C dangling bond (backed by three Si, a C adatom over a second-layer C) with added H near the interface of nitrided SiO2 on the polar faces of 4H-SiC, d = 0.4 Å into nitrided a-SiO$_2$, interface 1 (4H-SiC Si face, (0001))
functional: TASK
remark: one site in one model; one charge is only metastable; a lower structure may be missing; the defect moves or rebonds away from this site; a nearby site is lower; a lower state of another sort isn't counted; the same calculation in HSE06 missed its lab check
+2/+1 CTL referenced to the 4H-SiC VBM: -0.76 eV